- Cs3Nb4Se12 in Cm: r2SCAN+rVV10 Se-p fraction of N(E<sub>F</sub>) 95 %
- Na5Mg3Mn2Se10 in C2/m: DFT (r2SCAN) Se-p fraction of N(E<sub>F</sub>) 95 %
- CsCu4Se3 in P4/mmm: r2SCAN+rVV10 Se-p fraction of N(E<sub>F</sub>) 51 %